Computed values

Q: What does BLYP give for the point defect Lu_Ir in trigonal IrGe4 [P3121] (1/6 substitution)?
A: The electronic density of states near the Fermi level (within about 0.4 eV) is 0.309 states/eV per atom.

Q: What does WC give for Co3Ru3Ge2Si [P-62m]?
A: The electronic density of states near the Fermi level (within about 0.4 eV) is 1.136 states/eV per atom, the near-EF spin polarization is -47.04 % and the largest local spin magnetic moment μ_spin is 1.454 Bohr magnetons.

Task: estimate the DFT-PBEsol result for the neutral point defect v_Pt in monoclinic Pt2Pd5 [C2/m] (28-atom simulation cell).
Answer: electronic density of states near the Fermi level (within about 0.4 eV) 1.621 states/eV per atom

Task: estimate the DFT-PBEsol result for Ca substituting for Y (13-fold site) in MgY2 [P4/mmm] (1 in 16).
Answer: electronic density of states near the Fermi level (within about 0.4 eV) 1.247 states/eV per atom

Q: What does DFT-PBEsol give for the neutral point defect Va_Hf in trigonal HfNb2V3N6 [P3m1] (48-atom simulation cell)?
A: The electronic density of states near the Fermi level (within about 0.4 eV) is 0.395 states/eV per atom.

Q: What does BLYP give for the point defect Sn_Al in monoclinic Mg2RhAl4Ge2 [C2/m] (1/16 substitution)?
A: The electronic density of states near the Fermi level (within about 0.4 eV) is 0.273 states/eV per atom.

Task: estimate the mBEEF result for hexagonal Mg15Sb [P-6m2].
Answer: electronic density of states near the Fermi level (within about 0.4 eV) 0.370 states/eV per atom

Task: estimate the HISS result for the neutral point defect v_Co (next to 3 Ga and 6 Hf) in trigonal Hf3Co2Ga4 [P3] (27-atom simulation cell).
Answer: electronic density of states near the Fermi level (within about 0.4 eV) 0.303 states/eV per atom

Q: What does DFT-HSE06 give for monoclinic Ca3Pt8In [Cm]?
A: The electronic density of states near the Fermi level (within about 0.4 eV) is 0.368 states/eV per atom.

Task: estimate the HISS result for the neutral point defect v_Ga (site 3 of 5) in tetragonal Ba2Ga7Sn [P-4m2] (30-atom simulation cell).
Answer: electronic density of states near the Fermi level (within about 0.4 eV) 0.251 states/eV per atom

Task: estimate the DFT-r2SCAN result for tetragonal Mg5PdIn [P4/mmm].
Answer: electronic density of states near the Fermi level (within about 0.4 eV) 0.327 states/eV per atom

Q: What does r2SCAN+SOC give for Mg4Ag4Zn7Ga [Immm] (middle pair)?
A: The electronic density of states near the Fermi level (within about 0.4 eV) is 0.277 states/eV per atom.

Task: estimate the DFT-HSE06 result for orthorhombic CaCuO2 [Cmmm].
Answer: electronic density of states near the Fermi level (within about 0.4 eV) 0.144 states/eV per atom

Task: estimate the AM05 result for Hf substituting for Ti in TiV3 [Fm-3m] (1 in 8).
Answer: electronic density of states near the Fermi level (within about 0.4 eV) 1.804 states/eV per atom

Task: estimate the DFT-HSE06 result for the point defect Nb_Al in A15 V3Al (1/8 substitution).
Answer: electronic density of states near the Fermi level (within about 0.4 eV) 0.989 states/eV per atom

Task: estimate the r2SCAN+D3(BJ)+SOC result for the neutral point defect v_Al in tetragonal ZrAuAl2 [P4/mmm] (32-atom simulation cell).
Answer: electronic density of states near the Fermi level (within about 0.4 eV) 0.403 states/eV per atom

Task: estimate the optPBE-vdW result for rhombohedral MgYSc2Cu4 [R-3m].
Answer: electronic density of states near the Fermi level (within about 0.4 eV) 0.683 states/eV per atom

Q: What does r2SCAN+rVV10 give for monoclinic Mn3FeP2 [Pm] (remark: doubtful: the run may have ended in a false, metastable or unconverged electronic or spin state)?
A: The electronic density of states near the Fermi level (within about 0.4 eV) is 0.560 states/eV per atom and the near-EF spin polarization is -0.61 %.

Q: What does DFT-r2SCAN give for the neutral point defect v_As (4-fold site) in tetragonal Y2Ni4ZnAs3 [P-4m2] (30-atom simulation cell)?
A: The electronic density of states near the Fermi level (within about 0.4 eV) is 0.602 states/eV per atom.

Q: What does AM05 give for the neutral point defect v_La in orthorhombic LiLaGe2 [Pnma] (32-atom simulation cell)?
A: The electronic density of states near the Fermi level (within about 0.4 eV) is 0.266 states/eV per atom.

Task: estimate the AM05 result for the neutral point defect v_Zn (4-fold site) in tetragonal Ca2Pt4Zn3Ga [P-4m2] (30-atom simulation cell).
Answer: electronic density of states near the Fermi level (within about 0.4 eV) 0.315 states/eV per atom

Q: What does LAK give for cubic Mg2VO4 [Fd-3m]?
A: The electronic density of states near the Fermi level (within about 0.4 eV) is 0.364 states/eV per atom, the near-EF spin polarization is 100 % and the largest local spin magnetic moment μ_spin is 1.023 Bohr magnetons.

Task: estimate the MS-B86bl result for Y substituting for Ca in Ca2ScRh7P3 [I-4m2] (1 in 4).
Answer: electronic density of states near the Fermi level (within about 0.4 eV) 0.594 states/eV per atom

Q: What does BEEF-vdW give for monoclinic Ca2Cr3O8 [C2/m]?
A: The electronic density of states near the Fermi level (within about 0.4 eV) is 0.431 states/eV per atom, the near-EF spin polarization is 100 % and the largest local spin magnetic moment μ_spin is 2.128 Bohr magnetons.

Task: estimate the HISS result for the point defect Zn_Ga in orthorhombic La4GaSn3 [Pmm2] (1/4 substitution).
Answer: electronic density of states near the Fermi level (within about 0.4 eV) 0.653 states/eV per atom

Q: What does DFT-HSE06 give for YNi4SnAl2 [C2/m]?
A: The electronic density of states near the Fermi level (within about 0.4 eV) is 0.469 states/eV per atom.

Q: What does WC give for Zr substituting for Sc (14-fold site) in Sc4RuInGa2 [R-3m] (1 in 16)?
A: The electronic density of states near the Fermi level (within about 0.4 eV) is 0.506 states/eV per atom.

Task: estimate the r2SCAN+D3(BJ)-ATM result for tetragonal Ir4CuGa3 [I4/mmm].
Answer: electronic density of states near the Fermi level (within about 0.4 eV) 0.334 states/eV per atom

Q: What does DFT-PBEsol give for tetragonal FeCo2Ni [P4/mmm]?
A: The electronic density of states near the Fermi level (within about 0.4 eV) is 1.031 states/eV per atom, the near-EF spin polarization is -38.11 % and the largest local spin magnetic moment μ_spin is 2.588 Bohr magnetons.

Q: What does DFT-HSE06 give for Zr substituting for W (site 2 of 3) in W3MoCrN5 [P3m1] (1 in 12) (remark: doubtful: the cells may differ in a second way, such as a distortion that only some of them made, so their differences needn't come from the stated change)?
A: The electronic density of states near the Fermi level (within about 0.4 eV) is 0.409 states/eV per atom.

Q: What does DFT-r2SCAN give for a neutral Mo vacancy (next to 2 Mo and 6 Ta) in Ta2Mo5 [R-3m] (28-atom cell)?
A: The electronic density of states near the Fermi level (within about 0.4 eV) is 0.578 states/eV per atom.

Q: What does DFT-HSE06 give for trigonal Mo7CrN8 [P3m1]?
A: The electronic density of states near the Fermi level (within about 0.4 eV) is 0.276 states/eV per atom.